Calculated properties

Q: What does HSE06 (with PBE's spin-orbit coupling added) give for Tl2Au4Se3 (thallium gold selenide) (Pmmn) (gap: HSE06, wavelength: 589, thickness: 500)?
A: The calculated offset of the smallest direct gap above the band gap in the presence of spin-orbit interaction is 0.01 eV.